| crystal | space group | method | result |
|---|---|---|---|
| Nd3Se4 | I-43d | r2SCAN+rVV10 | plasma frequency 2.47 eV; rms Fermi velocity 2.90 ×10⁵ m/s; resistivity times mean free path 24.4 ×10⁻¹⁶ Ω m² |
| IrTiSc | Pnma, no. 62 | r²SCAN | plasma frequency 2.69 eV; rms Fermi velocity 2.31 ×10⁵ m/s; resistivity times mean free path 17.1 ×10⁻¹⁶ Ω m²; lowest plasma frequency 2.11 eV; highest plasma frequency 3.18 eV; resistivity times mean free path along best axis 13.0 ×10⁻¹⁶ Ω m² |
| CdSr6Li2 | Fmmm, no. 69 | r²SCAN | plasma frequency 1.70 eV; rms Fermi velocity 2.33 ×10⁵ m/s; resistivity times mean free path 43.4 ×10⁻¹⁶ Ω m²; lowest plasma frequency 1.67 eV; highest plasma frequency 1.74 eV; resistivity times mean free path along best axis 42.7 ×10⁻¹⁶ Ω m² |
| Pd9Ti2Ca | P4/mmm, no. 123 | r²SCAN | plasma frequency 3.08 eV; rms Fermi velocity 3.38 ×10⁵ m/s; resistivity times mean free path 21.0 ×10⁻¹⁶ Ω m²; lowest plasma frequency 2.83 eV; highest plasma frequency 3.20 eV; resistivity times mean free path along best axis 19.6 ×10⁻¹⁶ Ω m² |
| MoTaHf | Imma, no. 74 | r²SCAN | plasma frequency 4.40 eV; rms Fermi velocity 3.76 ×10⁵ m/s; resistivity times mean free path 10.6 ×10⁻¹⁶ Ω m²; lowest plasma frequency 4.00 eV; highest plasma frequency 5.08 eV; resistivity times mean free path along best axis 8.64 ×10⁻¹⁶ Ω m² |
| AlRu5Ta4 | P4/mmm, no. 123 | r²SCAN | plasma frequency 4.08 eV; rms Fermi velocity 4.01 ×10⁵ m/s; resistivity times mean free path 14.0 ×10⁻¹⁶ Ω m²; lowest plasma frequency 1.84 eV; highest plasma frequency 4.83 eV; resistivity times mean free path along best axis 10.4 ×10⁻¹⁶ Ω m² |
| Y6BiP2Te3 | C2/m | r2SCAN+rVV10 | plasma frequency 2.36 eV; rms Fermi velocity 4.60 ×10⁵ m/s; resistivity times mean free path 43.5 ×10⁻¹⁶ Ω m²; lowest plasma frequency 1.94 eV; highest plasma frequency 2.96 eV; resistivity times mean free path along best axis 27.1 ×10⁻¹⁶ Ω m² |
| ZnPt4Pd5 | Pmmm, no. 47 | r²SCAN | plasma frequency 4.87 eV; rms Fermi velocity 3.13 ×10⁵ m/s; resistivity times mean free path 8.07 ×10⁻¹⁶ Ω m²; lowest plasma frequency 3.40 eV; highest plasma frequency 6.07 eV; resistivity times mean free path along best axis 5.29 ×10⁻¹⁶ Ω m² |
| La2Pd3Al9 | Cmcm | r²SCAN | plasma frequency 2.16 eV; rms Fermi velocity 2.85 ×10⁵ m/s; resistivity times mean free path 33.0 ×10⁻¹⁶ Ω m²; lowest plasma frequency 1.78 eV; highest plasma frequency 2.74 eV; resistivity times mean free path along best axis 21.0 ×10⁻¹⁶ Ω m² |
| CuPtPdRh | P4mm, no. 99 | r²SCAN | plasma frequency 6.16 eV; rms Fermi velocity 5.91 ×10⁵ m/s; resistivity times mean free path 8.83 ×10⁻¹⁶ Ω m²; lowest plasma frequency 5.46 eV; highest plasma frequency 6.48 eV; resistivity times mean free path along best axis 7.74 ×10⁻¹⁶ Ω m² |
| Au6SnSb2 | Fdd2 | r²SCAN | plasma frequency 3.41 eV; rms Fermi velocity 5.46 ×10⁵ m/s; resistivity times mean free path 25.0 ×10⁻¹⁶ Ω m²; lowest plasma frequency 3.15 eV; highest plasma frequency 3.74 eV; resistivity times mean free path along best axis 20.5 ×10⁻¹⁶ Ω m² |
| InIr4Ti5 | P4/mmm, no. 123 | r²SCAN | plasma frequency 3.54 eV; rms Fermi velocity 3.71 ×10⁵ m/s; resistivity times mean free path 16.2 ×10⁻¹⁶ Ω m²; lowest plasma frequency 2.48 eV; highest plasma frequency 3.97 eV; resistivity times mean free path along best axis 13.1 ×10⁻¹⁶ Ω m² |
| SnGaZn | I4mm, no. 107 | r²SCAN | plasma frequency 10.07 eV; rms Fermi velocity 14.5 ×10⁵ m/s; resistivity times mean free path 7.35 ×10⁻¹⁶ Ω m²; lowest plasma frequency 8.57 eV; highest plasma frequency 10.74 eV; resistivity times mean free path along best axis 6.59 ×10⁻¹⁶ Ω m² |
| Al2La5Ge2 | Cmce, no. 64 | r²SCAN | plasma frequency 1.93 eV; rms Fermi velocity 2.87 ×10⁵ m/s; resistivity times mean free path 41.2 ×10⁻¹⁶ Ω m²; lowest plasma frequency 0.84 eV; highest plasma frequency 2.48 eV; resistivity times mean free path along best axis 26.3 ×10⁻¹⁶ Ω m² |
| Mn5V6Ge | Immm, no. 71 | r²SCAN | plasma frequency 3.53 eV; rms Fermi velocity 3.06 ×10⁵ m/s; resistivity times mean free path 14.4 ×10⁻¹⁶ Ω m²; lowest plasma frequency 2.89 eV; highest plasma frequency 3.99 eV; resistivity times mean free path along best axis 11.8 ×10⁻¹⁶ Ω m² |
| Y5Sc3 | Cmmm | r²SCAN | plasma frequency 2.17 eV; rms Fermi velocity 2.02 ×10⁵ m/s; resistivity times mean free path 23.4 ×10⁻¹⁶ Ω m²; lowest plasma frequency 1.83 eV; highest plasma frequency 2.36 eV; resistivity times mean free path along best axis 20.3 ×10⁻¹⁶ Ω m² |
| AuLa2Ge2 | C2/m, no. 12 | r²SCAN | plasma frequency 1.36 eV; rms Fermi velocity 2.51 ×10⁵ m/s; resistivity times mean free path 77.2 ×10⁻¹⁶ Ω m²; lowest plasma frequency 1.29 eV; highest plasma frequency 1.44 eV; resistivity times mean free path along best axis 68.2 ×10⁻¹⁶ Ω m² |
| Rh3Mg3Sc | Cmmm, no. 65 | r²SCAN | plasma frequency 4.65 eV; rms Fermi velocity 6.55 ×10⁵ m/s; resistivity times mean free path 15.5 ×10⁻¹⁶ Ω m²; lowest plasma frequency 4.53 eV; highest plasma frequency 4.76 eV; resistivity times mean free path along best axis 15.0 ×10⁻¹⁶ Ω m² |
| Sn4AgIr3Sr2 | P-4m2, no. 115 | r²SCAN | plasma frequency 3.73 eV; rms Fermi velocity 4.52 ×10⁵ m/s; resistivity times mean free path 17.1 ×10⁻¹⁶ Ω m²; lowest plasma frequency 2.54 eV; highest plasma frequency 4.20 eV; resistivity times mean free path along best axis 13.6 ×10⁻¹⁶ Ω m² |
| PtMg2Ca | Cmcm, no. 63 | r²SCAN | plasma frequency 4.98 eV; rms Fermi velocity 6.28 ×10⁵ m/s; resistivity times mean free path 13.5 ×10⁻¹⁶ Ω m²; lowest plasma frequency 4.29 eV; highest plasma frequency 5.85 eV; resistivity times mean free path along best axis 10.1 ×10⁻¹⁶ Ω m² |
| Al3AgGd2 | R-3m, no. 166 | r²SCAN | plasma frequency 3.30 eV; rms Fermi velocity 4.16 ×10⁵ m/s; resistivity times mean free path 20.3 ×10⁻¹⁶ Ω m²; lowest plasma frequency 2.86 eV; highest plasma frequency 3.49 eV; resistivity times mean free path along best axis 18.6 ×10⁻¹⁶ Ω m² |
| In2ScY | Pmmm, no. 47 | r²SCAN | plasma frequency 3.55 eV; rms Fermi velocity 4.57 ×10⁵ m/s; resistivity times mean free path 20.3 ×10⁻¹⁶ Ω m²; lowest plasma frequency 3.11 eV; highest plasma frequency 4.07 eV; resistivity times mean free path along best axis 16.7 ×10⁻¹⁶ Ω m² |
| Au3CuLa4 | Pmm2, no. 25 | r²SCAN | plasma frequency 3.67 eV; rms Fermi velocity 4.76 ×10⁵ m/s; resistivity times mean free path 18.2 ×10⁻¹⁶ Ω m²; lowest plasma frequency 3.35 eV; highest plasma frequency 3.94 eV; resistivity times mean free path along best axis 15.7 ×10⁻¹⁶ Ω m² |
| YbLaSe3 | Cmcm, no. 63 | r2SCAN+rVV10 | plasma frequency 0.55 eV; rms Fermi velocity 1.23 ×10⁵ m/s; resistivity times mean free path 272 ×10⁻¹⁶ Ω m²; lowest plasma frequency 0.45 eV; highest plasma frequency 0.64 eV; resistivity times mean free path along best axis 225 ×10⁻¹⁶ Ω m² |